Simulation summary

At the r2SCAN+U level, a neutral O vacancy in Ba5Cr5O14 [C2/m] (site 4i at 0.33 0 0.01, O-rich) shows a change in total magnetic moment of 2 μB.
At the PBE0 level, the Be_Ga defect in β-gallium oxide shows a (+/0) thermodynamic transition level above the valence band edge of 0.94 eV and a (0/-) thermodynamic transition level above the valence band edge of 1.59 eV.